Calculated properties

At the r²SCAN level, Ti3CrB4 in Pmmm, #47 shows a μ_0M_s of 0.18 T and a spin polarisation at the Fermi level of -47 %. According to r2SCAN+rVV10, KTl2NpBr6 in P2_1/c, #14 has a μ_0M_s of 0.13 T. According to r²SCAN, LaMn8P5 in Pmmn has a μ_0M_s of 0.13 T and a spin polarisation at the Fermi level of -9 %. At the r²SCAN level, Pa2NHSe2 in Ibam, #72 shows a μ_0M_s of 0.21 T and a spin polarisation at the Fermi level of 75 %. According to r²SCAN, Zr2V17 in R-3m, #166 has a μ_0M_s of 0.050 T and a spin polarisation at the Fermi level of 2 %. According to r²SCAN, Ba2EuO4 in I4/mmm, #139 has a μ_0M_s of 0.45 T and a spin polarisation at the Fermi level of 100 %. At the r²SCAN level, CeRu3Si2 in P6/mmm, #191 shows a μ_0M_s of 0.051 T and a spin polarisation at the Fermi level of 33 %. At the r2SCAN+U level, manganese(III) metaphosphate in Cc, #9 shows a μ_0M_s of 0.29 T. According to r²SCAN, SrLaRu2O6 in Pmn2_1, #31 has a μ_0M_s of 0.28 T and a spin polarisation at the Fermi level of -100 %. According to r²SCAN, Ni5Rh2Cu2 in C2/m has a μ_0M_s of 0.63 T and a spin polarisation at the Fermi level of -64 %. According to r²SCAN, Rh3Pt7 in C2/m, #12 has a μ_0M_s of 0.44 T and a spin polarisation at the Fermi level of 3 %. According to r²SCAN, Y2Fe17N3 in P6_3/mmc, #194 has a μ_0M_s of 1.87 T and a spin polarisation at the Fermi level of 25 %. Measurements on it find a saturation magnetisation of 1.46 T (Th2Ni17 type). According to r2SCAN+rVV10, RbHg2RuBr8 in P-1, #2 has a μ_0M_s of 0.032 T. At the r2SCAN+U level, MgV6O15 in P1, #1 shows a μ_0M_s of 0.040 T and a spin polarisation at the Fermi level of 2 %. According to r2SCAN+rVV10, Na5Ce3Se8 in R-3m, #166 has a μ_0M_s of 0.028 T and a spin polarisation at the Fermi level of 100 %. At the r2SCAN+U level, Co2Fe3Sn(PO4)6 in P1, #1 shows a μ_0M_s of 0.053 T and a spin polarisation at the Fermi level of -93 %. At the r2SCAN+U+rVV10 level, KFe2PdBr8 in Cm, #8 shows a μ_0M_s of 0.23 T. At the r²SCAN level, EuAl2AmO6 in Imm2, #44 shows a μ_0M_s of 1.34 T and a spin polarisation at the Fermi level of 100 %. According to r²SCAN, BaIrF6 in R-3 has a μ_0M_s of 0.089 T. At the r2SCAN+U level, Ag3CrF6 in R-3c, #167 shows a μ_0M_s of 0.24 T. According to r²SCAN, Ba2AuIn3 in Cm, #8 has a μ_0M_s of 0.020 T and a spin polarisation at the Fermi level of 17 %. According to r²SCAN, SnRuIrO6 in P4_2nm, #102 has a μ_0M_s of 0.12 T. At the r²SCAN level, MnPd5Sn in P4/mmm shows a μ_0M_s of 0.44 T and a spin polarisation at the Fermi level of 3 %. According to r²SCAN, AgZn2MnS4 in I-42m has a μ_0M_s of 0.28 T and a spin polarisation at the Fermi level of 100 %. According to r²SCAN, Eu3B2S6 in C2/c, #15 has a μ_0M_s of 1.00 T. At the r2SCAN+U level, CaLaMnFeO6 in Pc, #7 shows a μ_0M_s of 0.82 T. According to r2SCAN+U, K2Cu3CoF12 in P-1 has a μ_0M_s of 0.093 T. According to r2SCAN+U, Mg2Cr2O7 in P-1, #2 has a μ_0M_s of 0.18 T. At the r2SCAN+U+rVV10 level, V3TeI4Br3 in P1, #1 shows a μ_0M_s of 0.21 T. According to r²SCAN, Ti3VCo2 in P4/mmm has a μ_0M_s of 0.068 T and a spin polarisation at the Fermi level of -55 %. According to r²SCAN, Ti3VNi12 in P4/mmm, #123 has a μ_0M_s of 0.085 T and a spin polarisation at the Fermi level of 79 %. According to r2SCAN+rVV10, C10H18Cl4CoN2O2 in P-1, #2 has a μ_0M_s of 0.090 T.